| Compound | Method | Remark | Activation barrier from the separately adsorbed reactants [eV] |
|---|---|---|---|
| Langmuir–Hinshelwood step RuCl2(CO)3* + AlH2* → RuCl(CO)3* + AlH2Cl* on Ru(0001) | r²SCAN+rVV10//rev-vdW-DF2 | the same calculation in rev-vdW-DF2 missed its lab check; the barrier may be too low, as DFT didn't follow the whole path | 0.27 |